PET-OMat-S (machine-learned potential) gives substitutional phosphorus on the carbon site (P_{C}) in Hf3CN2 in No. 12 (1 in 5) a substitution energy of 1.69 eV.
DFT (LDA) gives substitutional nitrogen on the sulfur site (N_{S}) (next to 5 Zr) in HfZr3Si4S4 in No. 107 (1 in 8) (remark: doubtful: it includes the strain energy of another functional's geometry) a substitution energy of 1.59 eV.
DFT (LDA) predicts that substitutional molybdenum on the niobium site (Mo_{Nb}) (next to 6 N) in TaNb2CN2 in No. 156 (1 in 8) (remark: doubtful: it includes the strain energy of another functional's geometry) has a substitution energy of 0.90 eV.
PET-OMat-S (machine-learned potential) predicts that substitutional cobalt on the nickel site (Co_{Ni}) in nickel monoaluminide (NiAl) in No. 123 (under -1% of biaxial strain in the (001) plane, 1 in 16) has a substitution energy of 0.21 eV.